crystal, space group, case, method, remark, result
lithium iron phosphide (LiFeP), P4/nmm, "(100) slab, film 9.2 angstroms in thickness", r2SCAN+rVV10, doubtful, work function 4.35 eV
Pd2Te2SeS, P3m1, -, PBE+D3(BJ), -, density of states within about 0.4 eV of the Fermi level 0.466 states/eV per atom
GaIn3SSe3, P3m1, "silicon-for-gallium substitution, site fraction 1/4", PBE+D3(BJ), "doubtful: the moment doesn't fit the electron count, so bands are partly filled on this k-mesh", calculated gap between filled and empty levels 0.000 eV
In3GaSe4, Pm, "sheet, 1 layer", r2SCAN+D4, doubtful: it includes the strain energy of another functional's geometry, formation energy -0.61 eV/atom